Computed values

a-SiO2 functionalized with OH at 4.1 groups/nm², C atom (in a molecule with no bond to the surface; bonded to 3 H and N; one of 3 alike) of intact adsorbed NMe3, coverage 0.69 × 10¹⁴ cm⁻² by HSE06 ΔSCF on r2SCAN+rVV10 geometries (remark: its lab check passed, but had no case like this; one small patch, and a learned potential made the glass; the surface is metastable, as it has a lower form; at best metastable, as a reacted form is lower) -> C 1s binding energy (referenced to the vacuum level of the adsorbate-free surface, calibrated to one measured line) 291.87 eV